Calculated properties

Within r2SCAN molecular dynamics, the recoil ejection of AlBr from the surface of initially bare Al(111), then modified (added Br: 4.8 per nm²) (kick along the outward normal to the group AlBr as a whole with ligands that it shared with its neighbours, which has 7 Al-Al and 1 Br-Al bonds to the surface and whose Al lies 3.38 Å below the highest atom, 0.83 nm² cell at 0 K, one trajectory after a recoil of 3.276 eV) is found to have a force pulling the AlBr back (at 23.26 fs) of 1.17 eV/Å, a force pulling the AlBr back (at 46.64 fs) of 1.06 eV/Å, a force pulling the AlBr back (at 73.91 fs) of 0.99 eV/Å, a force pulling the AlBr back (at 101.18 fs) of 1.00 eV/Å, a force pulling the AlBr back (at 140.14 fs) of 0.88 eV/Å and a force pulling the AlBr back (at 186.89 fs) of 0.53 eV/Å.